P42/nmc tetragonal ZrO₂ containing 6.25% germanium on the metal sites, film constrained in plane to the (001) net of the polar phase, biaxially strained by -3%, own lowest-energy orientation, alloy modeled by one Zr₃₀Ge₂O₆₄ SQS | r2SCAN+rVV10 | mean Bader charge of Ge 2.51 e | mean Bader charge of Zr 2.69 e | mean Bader charge of O -1.34 e